We ran r2SCAN+rVV10 on RhScSi$_2$ (Pnma) and found that its net magnetic moment μ is 0.00 μ_B/atom.

We ran r²SCAN on Ga$_2$Zr$_3$ (P4/mbm) and found that its net magnetic moment μ is 0.00 μ_B/atom.

We ran r2SCAN+rVV10 on Ga$_2$Mg$_5$Sc (Immm) and found that its net magnetic moment μ is 0.00 μ_B/atom.

We ran r²SCAN on CuPd$_6$Te (C2/m) and found that its net magnetic moment μ is 0.00 μ_B/atom.

We ran r²SCAN on Fe$_4$YGe$_2$ (P4$_2$/mnm) and found that its net magnetic moment μ is 1.41 μ_B/atom.

When Sr2Pt2Si (C2/c) is calculated with r2SCAN+rVV10, the net magnetic moment μ is 0.00 μ_B/atom.

When Al$_3$Pd$_2$Ca (P6/mmm) is calculated with r²SCAN, the net magnetic moment μ is 0.00 μ_B/atom.

When As$_3$Se$_2$ (R$\bar{3}$m) is calculated with r2SCAN+rVV10, the net magnetic moment μ is 0.00 μ_B/atom.

We ran r2SCAN+rVV10 on pseudocubic Si3P4 (P-43m) and found that its net magnetic moment μ is 0.00 μ_B/atom.

We ran HSE06 on CuPrAsO (P4/nmm) (remark: 4f moments left out) and found that its net magnetic moment μ is 0.00 μ_B/atom.

When rock-salt LaSe (Fm-3m) is calculated with GGA-PBEsol, the net magnetic moment μ is 0.00 μ_B/atom.

When La$_5$KSe$_8$ (I$\bar{4}$) is calculated with r2SCAN+rVV10, the net magnetic moment μ is 0.00 μ_B/atom.

We ran r²SCAN on AgIn11(PF6)12 (P-3m1) and found that its net magnetic moment μ is 0.00 μ_B/atom.

When Ca1 Cl4 Mn1 (I4₁/a) is calculated with r2SCAN+U+rVV10, the net magnetic moment μ is 0.00 μ_B/atom.

We ran GGA-PBEsol on La3Pd3Zn8 (Immm) and found that its net magnetic moment μ is 0.00 μ_B/atom.

When Pd$_3$MgO$_4$ (Pm$\bar{3}$n) is calculated with r²SCAN, the net magnetic moment μ is 0.00 μ_B/atom.

We ran r²SCAN on ordered ZnTe$_{0.25}$Se$_{0.5}$S$_{0.25}$ (I$\bar{4}$2m) and found that its net magnetic moment μ is 0.00 μ_B/atom.

We ran HSEsol on ordered MgSn$_{0.875}$Si$_{0.125}$As$_2$ (I$\bar{4}$) and found that its net magnetic moment μ is 0.00 μ_B/atom.

When Sc$_5$Sb$_3$ (P6$_3$/mcm) is calculated with r²SCAN (remark: the magnetic order is undecided), the net magnetic moment μ is 0.17 μ_B/atom.

When Ca2Pt2Si (C2/c) is calculated with r²SCAN, the net magnetic moment μ is 0.00 μ_B/atom.

When PdMgCe (P$\bar{6}$2m) is calculated with r2SCAN+rVV10 (remark: the magnetic order is undecided), the net magnetic moment μ is 0.40 μ_B/atom.

We ran HSE06 on Ga$_{16}$La$_{16}$O$_{47}$S (Imm2) and found that its net magnetic moment μ is 0.00 μ_B/atom.

We ran HSE06 on ZnSrOSe (P6$_3$mc) and found that its net magnetic moment μ is 0.00 μ_B/atom.

We ran r2SCAN+rVV10 on SnZnSbAs (Cc) and found that its net magnetic moment μ is 0.00 μ_B/atom.